2H-CrS₂ by r2SCAN+rVV10 → mean net atomic charge of Cr from Bader analysis 1.28 e, mean net atomic charge of S from Bader analysis -0.64 e
ZrV₆Sn₆ (P6/mmm) by r²SCAN → relative change in magnetic moment per unit volumetric strain, (dM/M)/(dV/V) 5.18, hydrostatic bulk modulus 112 GPa
RbNiRhBr6 (P312) by r2SCAN+U+rVV10 → Ni quadrupolar coupling constant CQ (absolute value) 1.94 MHz, Ni NQR frequency ν_NQR (highest line) 0.968 MHz, principal component of the electric field gradient at the rhodium site 1.14 ×10²¹ V/m², asymmetry parameter η of the Rh EFG tensor 0.00, principal component of the electric field gradient at the bromine site 32.9 ×10²¹ V/m², asymmetry parameter η of the Br EFG tensor 0.92
Mg₂Ir₂B (Cmmm) by r²SCAN → hyperbolic spectral bandwidth Δ(ħω) 0.47 eV, average imaginary part of the interband relative permittivity (800–2500 nm) 14